Simulation summary

| compound | case | functional | remark | min. W-F bond distance [Å] | longest W–F bond length [Å] | W–Ta(surf) bond length [Å] | perpendicular height above the outermost heavy atom of the adsorbate-free substrate [Å] |
|---|---|---|---|---|---|---|---|
| pristine tantalum (110) substrate | W atom (in F4W; bonded to 4 F, and to Ta of the surface) of reacted WF6 (split into F4W (on Ta) and 2 × F (on Ta)), surface concentration Γ = 0.81 nm⁻² | r²SCAN+rVV10 | other products may be lower | 1.87 | 2.02 | 2.61 | 2.2 |